First-principles data

r2SCAN-D4//ωB97X-D3(BJ) gives gaseous SnHI3 (name: hydridotriiodotin) (remark: not checked against measurements; probably a little low, as the bonds to iodine come out too short) an electron affinity (vertical) of 1.22 eV and a vertical electron detachment energy of the anion of 2.93 eV.
r2SCAN gives a Ga atom (bonded to 4 O; 3.63 Å from the defect) at interstitial H (charge -1; as H on metal; nearest metals In at 1.8 Å, In at 2.8 Å, Ga at 3.0 Å, Zn at 3.2 Å and In at 3.3 Å) in a-InGaZnO₄ at a low density of 5.24 g/cm³ (remark: such values missed their lab check; a learned potential made the glass; usually not the lowest form at this charge; includes a lasting rearrangement of the glass) a ⁷¹Ga NMR quadrupolar coupling parameter C_Q of -13.7 MHz and an electric field gradient asymmetry parameter of 0.71.
r2SCAN on r2SCAN+rVV10 geometries gives one Ar atom in amorphous SiO2 of ordinary density, built by bond switching (at one cell's bottleneck, in a ring of 7 Si and 7 O atoms, centred 2.22 Å from the nearest atom of the undisturbed glass, closest contact Ar to O 2.62 Å) (remark: the same calculation in r2SCAN+rVV10 missed its lab check on average over such films; the glass is a bond-switching model) an activation energy of permeability (peak of the lowest-barrier path across the glass, gas-phase reference) of 1.54 eV and an overall diffusion barrier along the optimal minimum-energy path (MEP) through the glass, referenced to the lowest-energy site of 1.62 eV.
HISS gives substitutional N in diamond cubic Si (total magnetization (μB): 1 for q = 0, 0 for q = -1) (remark: such values missed their lab check) a structural relaxation energy of the q = 0 state from the atomic positions of the q = -1 state of 0.29 eV, a Huang-Rhys parameter for charge state 0, from the relaxed geometry of charge state -1 of 11, an effective phonon frequency ħΩ for charge state 0 in the 0/-1 configuration coordinate diagram of 25 meV, a structural relaxation energy of the q = -1 state from the atomic positions of the q = 0 state of 0.20 eV, a Huang-Rhys parameter for charge state -1, from the relaxed geometry of charge state 0 of 8.5 and an effective phonon frequency ħΩ for charge state -1 in the 0/-1 configuration coordinate diagram of 23 meV.
r2SCAN gives an In dangling bond (backed by two As and two O) near the interface of Al2O3 on In-terminated InAs(001) (1.0 Å into the InAs from interface 1, the upper cation-terminated (001) face of InAs against Al2O3, total charge 0, reaction: In• + H2 → In-H + H) (remark: one path at one site in one model; the released atom ends up bonded, not free; may include a change elsewhere in the stack; a carrier stays in the bands, so the reacting atoms have another charge; not checked against measurements) a barrier for the forward reaction of 1.81 eV, an Ea,rev of 0.75 eV and a reaction energy of 1.06 eV.
r2SCAN+rVV10 predicts that SiMe4 adsorbed on Ge(100)-(2×1), with one H on each dimer atom (adsorbed as the whole molecule, 0.78 per square nanometre) (remark: not checked against measurements) has an adsorption energy E_ads (negative = exothermic) of -0.29 eV.
r2SCAN + Landauer transport predicts that the bcc tungsten (001) junction containing 8.3 chlorine atoms per square nanometre at the interface (listed in order from bottom to top, close-packed rows aligned in plane) (remark: this method missed its lab check on sharp joins of pure metals; an idealized interface; it has moments that may be an artifact) has an areal resistance of 1.88 fΩ m², a 1 − T̄ (T̄ = mean electron transmission probability) of 62.4 % and an area-normalised Landauer conductance, G/A of 0.3327 ×10¹⁵ S/m².
rev-vdW-DF2 gives the reaction MoOF4(g) + 2 H2O(g) → Mo(s) + 3/2 O2(g) + 4 HF(g) (remark: this method missed its lab check, putting depositions too far uphill) an electronic contribution to the reaction energy of 8.53 eV, a Gibbs free energy of reaction at 200 °C and 1 bar partial pressure of each gas of 6.80 eV, a Gibbs free energy of reaction at 300 °C and 1 bar partial pressure of each gas of 6.47 eV and a Gibbs free energy of reaction at 400 °C and 1 bar partial pressure of each gas of 6.14 eV.
PBE0-D3(BJ)//ωB97X-D3(BJ) gives the gas-phase dissociative ionization e⁻ + Ta(tBu)Cl4 → TaCl4⁺ + tBu + 2 e⁻ (remark: not checked against measurements) a thermochemical threshold Eth(0 K) of 8.93 eV.
r2SCAN+rVV10//rev-vdW-DF2 gives the reaction AlH(N(CH3)3)* → Al(N(CH3)3)* + H* on Al-terminated RuAl(100) (remark: this method puts whole depositions too far uphill) an energy of reaction with all species adsorbed separately of 0.78 eV.
PBEsol predicts that Ti(0001)-supported Pt2 cluster (lowest-energy isomer identified, without surface reaction) (remark: the same calculation in r2SCAN+rVV10 missed its lab check; includes a change of the slab's own moment; the program warned about an electronic state; the slab's magnetism may be an artefact) has an Eb/n relative to isolated adatoms (positive = attractive) of -0.07 eV, a reaction energy for cluster(N) → cluster(N−1) + isolated adatom, all adsorbed of -0.14 eV, a ΔE per atom relative to bulk metal of -1.42 eV and a cluster binding energy per atom with respect to atoms in vacuum (> 0 if bound) of 7.84 eV.
ωB97M-V//PBE0-D3(BJ) gives the gas-phase reaction AlH2(nPr) → AlH + C3H8 (remark: not checked against measurements) an enthalpy of activation, ΔH‡, at T = 298 K for one step of 252.3 kJ/mol, a ΔG‡ (298 K, 1 bar), one step of 258 kJ/mol, a ΔG‡ (500 K, 1 bar), one step of 261 kJ/mol and a ΔG‡ (700 K, 1 bar), one step of 265 kJ/mol.